Within LAK on r²SCAN geometries, an In atom (neighbours O at 2.09, 2.16, 2.21, 2.24 and 2.25 Å; H at 1.97 Å; nearest metal In at 3.19 Å; 1.97 Å from the defect) at an O vacancy with one H 3.7 Å away (charge 0; as H on metal; the missing O was bonded to 2 In and 1 Ga; the metals nearest to the vacant site are In at 2.0 Å, Zn at 2.2 Å, Zn at 2.6 Å, Zn at 2.7 Å and Ga at 2.9 Å) in a-InGaZnO4 (cooling rate 270 K/ps) (remark: not checked against measurements; a learned potential made the glass; it may ionize in a larger cell; the isotropic part lacks core polarization) is found to have a ¹¹⁵In hyperfine tensor average (Axx + Ayy + Azz)/3 of 42.4 MHz, a principal value of A(¹¹⁵In) with the smallest magnitude of 36.8 MHz, a ¹¹⁵In A-tensor principal value (middle by absolute value) of 37.8 MHz and a ¹¹⁵In hyperfine coupling tensor principal component (largest in magnitude) of 52.5 MHz.
Within LAK on r²SCAN geometries, an In atom (neighbours O at 2.04, 2.04, 2.07 and 2.17 Å; nearest metal Ga at 3.10 Å; 4.2 Å from the defect) at an O vacancy holding one H (charge 0; as H on metal; the missing O was bonded to 1 In and 2 Ga; nearest metals Ga at 1.8 Å, In at 2.2 Å, Ga at 2.3 Å, Ga at 3.3 Å and Ga at 3.7 Å) in a-In-Ga-O (cation ratio In:Ga = 1:2) (remark: not checked against measurements; a learned potential made the glass; the isotropic part lacks core polarization; this form is never the stable one in HSE06) is found to have a ¹¹⁵In hyperfine tensor average (Axx + Ayy + Azz)/3 of 50.8 MHz, a principal value of A(¹¹⁵In) with the smallest magnitude of 49.7 MHz, a ¹¹⁵In A-tensor principal value (middle by absolute value) of 49.7 MHz and a ¹¹⁵In hyperfine coupling tensor principal component (largest in magnitude) of 53.0 MHz.